DFT results

| Compound | Symmetry | System | Theory | Remark | Result |
|---|---|---|---|---|---|
| C1 N4 Ti4 V1 | Immm | -1% biaxial strain in the (001) plane | GFN1-xTB (tight binding) | - | energy relative to the unstrained cell 2.234 meV/atom; mean in-plane stress, positive in tension -4.489 GPa |
| Nb1 O6 Pb2 Ti1 | P4/mmm | -4.5% uniaxial strain along [110] | PW91 | doubtful | energy relative to the unstrained cell 15.09 meV/atom |
| K5CuSb2 | R-3m | +2.4% biaxial strain in the (0001) plane | PBEsol | - | energy relative to the unstrained cell 5.331 meV/atom; mean in-plane stress, positive in tension 0.968 GPa |
| C1 Hf2 N3 Zr2 | R3m | +3% uniaxial strain along [0001] | PET-OMat-S (machine-learned potential) | - | energy relative to the unstrained cell 10.59 meV/atom; uniaxial stress, positive in tension 9.501 GPa |